{"compound": "α-Al2O3", "system": "complex formed by N incorporated on the O sublattice and an O vacancy, total magnetic moment 1 μB for q = +2 and 0 μB for q = +1, metastable configuration at q = +1", "method": "r²SCAN", "remark": "this method missed its lab check", "(2+/+) thermodynamic transition level above the valence band edge [eV]": 1.28, "(2+/+) thermodynamic transition level below the conduction band edge [eV]": 5.87}
{"compound": "Si2CN4", "space_group": "Aea2", "system": "Er on C's site", "method": "G₀W₀@r2SCAN + r2SCAN relaxation energies", "remark": "the host's gap may be too narrow; the carriers may be the host's own; not converged with the cell's size; not checked against measurements; 4f levels left out", "(0/-) thermodynamic transition level above the valence band edge [eV]": 3.28}
{"compound": "substitutional defect Bi_Mo in an unsupported 2H-MoTe2 sheet one monolayer thick", "method": "rev-vdW-DF2", "remark": "such values missed their lab check", "(-/2-) thermodynamic transition level above the valence band edge [eV]": 1.38, "(-/2-) thermodynamic transition level below the conduction band edge [eV]": -0.28, "position of the -1/-2 defect transition level relative to E_vac [eV]": -3.70}
{"compound": "m-HfO2", "system": "W at an interstitial site, spin magnetic moments of 0 and 1 μB in charge states 0 and -1, respectively", "method": "HSE", "remark": "the spin is unsure", "(0/-) thermodynamic transition level above the valence band edge [eV]": 5.07, "(0/-) thermodynamic transition level below the conduction band edge [eV]": 0.65}